{"formula": "planar layered-hexagonal ZnS, constrained flat", "case": "relaxed lattice, no epitaxial constraint", "xc": "r2SCAN+rVV10", "mean Bader charge of Zn [e]": 1.01, "mean Bader charge of S [e]": -1.01}
{"formula": "zinc blende ZnO doped with La on 8.33% of cation sites, charge-compensated by cation vacancies on 4.17% of cation sites", "case": "fully relaxed, single Zn42La4O48 SQS", "xc": "r2SCAN+rVV10", "mean Bader charge of Zn [e]": 1.27, "mean Bader charge of La [e]": 2.11, "mean Bader charge of O [e]": -1.29}
{"formula": "layered hexagonal (held flat) Zn0.67Mg0.33O with Ge on 4.17% of the cation sites and compensating vacancies on 4.17% of the cation sites", "case": "stress-free, one quasi-random Zn28Mg16Ge2O48 cell", "xc": "r2SCAN+rVV10", "mean Bader charge of Zn [e]": 1.30, "mean Bader charge of Mg [e]": 1.74, "mean Bader charge of Ge [e]": 2.46, "mean Bader charge of O [e]": -1.44}